{"formula": "Bi4 Hg1 S7", "sg": "Cm", "xc": "r²SCAN shifted to the HSE06 gap + spin-orbit coupling", "theoretical onset above band gap [eV]": 0.43, "onset of direct absorption at 10 per μm [eV]": 1.84, "direct absorption at 589 nm [per μm]": 22, "efficiency of an ideal solar cell 0.5 μm thick by direct absorption [%]": 20.9}
{"formula": "Sc2 Se3", "sg": "P1̄", "xc": "r²SCAN shifted to the HSE06 gap", "theoretical onset above band gap [eV]": 0.73, "onset of direct absorption at 10 per μm [eV]": 2.59, "direct absorption at 589 nm [per μm]": 0.00, "efficiency of an ideal solar cell 0.5 μm thick by direct absorption [%]": 9.7}
{"formula": "C4H9N9O5", "sg": "P-1", "xc": "r²SCAN+rVV10 shifted to the HSE06 gap", "theoretical onset above band gap [eV]": 0.01, "onset of direct absorption at 10 per μm [eV]": 3.80, "direct absorption at 589 nm [per μm]": 0.00, "efficiency of an ideal solar cell 0.5 μm thick by direct absorption [%]": 8.6}
{"formula": "Al1 Bi1 Hf2 Ni2", "sg": "I4̄2d", "xc": "r²SCAN shifted to the HSE06 gap + spin-orbit coupling", "theoretical onset above band gap [eV]": 0.38, "onset of direct absorption at 10 per μm [eV]": 1.27, "direct absorption at 589 nm [per μm]": 46, "efficiency of an ideal solar cell 0.5 μm thick by direct absorption [%]": 10.1}
{"formula": "As1 Ba4 I5", "sg": "C2/m", "xc": "r²SCAN+rVV10 shifted to the HSE06 gap", "theoretical onset above band gap [eV]": 0.03, "onset of direct absorption at 10 per μm [eV]": 2.81, "direct absorption at 589 nm [per μm]": 0.00, "efficiency of an ideal solar cell 0.5 μm thick by direct absorption [%]": 15.9}
{"formula": "K2 Pm1 Se4 Tb1", "sg": "P2/m", "xc": "r²SCAN+rVV10 shifted to the HSE06 gap", "remark": "4f levels left out", "theoretical onset above band gap [eV]": 0.66, "onset of direct absorption at 10 per μm [eV]": 3.44, "direct absorption at 589 nm [per μm]": 0.00, "efficiency of an ideal solar cell 0.5 μm thick by direct absorption [%]": 2.2}
{"formula": "C₁₂H₁₂Cl₄N₂O₂Pu", "sg": "P1̄", "xc": "r²SCAN+rVV10 shifted to the HSE06 gap", "theoretical onset above band gap [eV]": 0.50, "onset of direct absorption at 10 per μm [eV]": 3.47, "direct absorption at 589 nm [per μm]": 0.00, "efficiency of an ideal solar cell 0.5 μm thick by direct absorption [%]": 5.3}
{"formula": "Au2 Ba2 H6 Hg1", "sg": "C2/m", "xc": "r²SCAN shifted to the HSE06 gap", "theoretical onset above band gap [eV]": 0.36, "onset of direct absorption at 10 per μm [eV]": 1.96, "direct absorption at 589 nm [per μm]": 14, "efficiency of an ideal solar cell 0.5 μm thick by direct absorption [%]": 22.5}
{"formula": "Ba4 Np3 S10", "sg": "I4/mmm", "xc": "r²SCAN+rVV10 shifted to the HSE06 gap", "theoretical onset above band gap [eV]": 0.15, "onset of direct absorption at 10 per μm [eV]": 2.93, "direct absorption at 589 nm [per μm]": 0.00, "efficiency of an ideal solar cell 0.5 μm thick by direct absorption [%]": 11.1}
{"formula": "NaPb", "sg": "I41/acd", "xc": "r²SCAN shifted to the HSE06 gap", "theoretical onset above band gap [eV]": 0.32, "onset of direct absorption at 10 per μm [eV]": 0.78, "direct absorption at 589 nm [per μm]": 80, "efficiency of an ideal solar cell 0.5 μm thick by direct absorption [%]": 3.3}
{"formula": "K1 Li1 S4 W1", "sg": "P2₁/m", "xc": "r²SCAN+rVV10 shifted to the HSE06 gap", "theoretical onset above band gap [eV]": 0.42, "onset of direct absorption at 10 per μm [eV]": 3.03, "direct absorption at 589 nm [per μm]": 0.00, "efficiency of an ideal solar cell 0.5 μm thick by direct absorption [%]": 5.9}
{"formula": "Ba2 Ir1 O6 Rb2", "sg": "C2/m", "xc": "r²SCAN shifted to the HSE06 gap", "theoretical onset above band gap [eV]": 0.10, "onset of direct absorption at 10 per μm [eV]": 2.43, "direct absorption at 589 nm [per μm]": 0.00, "efficiency of an ideal solar cell 0.5 μm thick by direct absorption [%]": 11.5}
{"formula": "ZnMnSe2", "sg": "P3m1", "xc": "r²SCAN shifted to the HSE06 gap", "theoretical onset above band gap [eV]": 0.12, "onset of direct absorption at 10 per μm [eV]": 3.43, "direct absorption at 589 nm [per μm]": 0.00, "efficiency of an ideal solar cell 0.5 μm thick by direct absorption [%]": 8.7}
{"formula": "NaLa5Se8", "sg": "I-4", "xc": "r²SCAN+rVV10 shifted to the HSE06 gap", "theoretical onset above band gap [eV]": 0.23, "onset of direct absorption at 10 per μm [eV]": 2.97, "direct absorption at 589 nm [per μm]": 0.00, "efficiency of an ideal solar cell 0.5 μm thick by direct absorption [%]": 10.7}
{"formula": "BaPbSe2", "sg": "Pmm2", "xc": "r²SCAN+rVV10 shifted to the HSE06 gap", "theoretical onset above band gap [eV]": 0.13, "onset of direct absorption at 10 per μm [eV]": 2.28, "direct absorption at 589 nm [per μm]": 5.2, "efficiency of an ideal solar cell 0.5 μm thick by direct absorption [%]": 26.2}
{"formula": "stannite-type Cu₂CdSiTe₄", "xc": "r²SCAN+rVV10 shifted to the HSE06 gap", "theoretical onset above band gap [eV]": 0.07, "onset of direct absorption at 10 per μm [eV]": 2.11, "direct absorption at 589 nm [per μm]": 10, "efficiency of an ideal solar cell 0.5 μm thick by direct absorption [%]": 30.6}
{"formula": "O9 Rh1 V3", "sg": "C2/c", "xc": "r²SCAN shifted to the HSE06 gap", "theoretical onset above band gap [eV]": 0.22, "onset of direct absorption at 10 per μm [eV]": 2.88, "direct absorption at 589 nm [per μm]": 0.00, "efficiency of an ideal solar cell 0.5 μm thick by direct absorption [%]": 13.4}
{"formula": "Am3 Fe1 O6", "sg": "Cmc2₁", "xc": "r²SCAN+U shifted to the HSE06 gap", "theoretical onset above band gap [eV]": 0.06, "onset of direct absorption at 10 per μm [eV]": 2.32, "direct absorption at 589 nm [per μm]": 0.00, "efficiency of an ideal solar cell 0.5 μm thick by direct absorption [%]": 17.9}
{"formula": "Ca2AgRh3O8", "sg": "R3m", "xc": "r²SCAN shifted to the HSE06 gap", "theoretical onset above band gap [eV]": 0.00, "onset of direct absorption at 10 per μm [eV]": 0.91, "direct absorption at 589 nm [per μm]": 5.1, "efficiency of an ideal solar cell 0.5 μm thick by direct absorption [%]": 26.9}
{"formula": "Ga2 Mn2 S5", "sg": "P3̄m1", "xc": "r²SCAN+rVV10 shifted to the HSE06 gap", "theoretical onset above band gap [eV]": 0.69, "onset of direct absorption at 10 per μm [eV]": 3.14, "direct absorption at 589 nm [per μm]": 0.24, "efficiency of an ideal solar cell 0.5 μm thick by direct absorption [%]": 11.9}
{"formula": "Cl6 Cr1 Li1 Sn1", "sg": "P3̄1c", "xc": "r²SCAN+U shifted to the HSE06 gap", "theoretical onset above band gap [eV]": 0.13, "onset of direct absorption at 10 per μm [eV]": 2.78, "direct absorption at 589 nm [per μm]": 0.00, "efficiency of an ideal solar cell 0.5 μm thick by direct absorption [%]": 12.0}
{"formula": "F1 I2 Pu1", "sg": "R3m", "xc": "r²SCAN+rVV10 shifted to the HSE06 gap", "theoretical onset above band gap [eV]": 0.06, "onset of direct absorption at 10 per μm [eV]": 2.91, "direct absorption at 589 nm [per μm]": 0.00, "efficiency of an ideal solar cell 0.5 μm thick by direct absorption [%]": 9.4}
{"formula": "GdSeF", "sg": "P4/nmm", "xc": "r²SCAN shifted to the HSE06 gap", "theoretical onset above band gap [eV]": 0.42, "onset of direct absorption at 10 per μm [eV]": 2.86, "direct absorption at 589 nm [per μm]": 0.48, "efficiency of an ideal solar cell 0.5 μm thick by direct absorption [%]": 16.0}
{"formula": "Ba2CmWO6", "sg": "C2/m", "xc": "r²SCAN+U shifted to the HSE06 gap", "theoretical onset above band gap [eV]": 1.53, "onset of direct absorption at 10 per μm [eV]": 3.00, "direct absorption at 589 nm [per μm]": 0.11, "efficiency of an ideal solar cell 0.5 μm thick by direct absorption [%]": 6.2}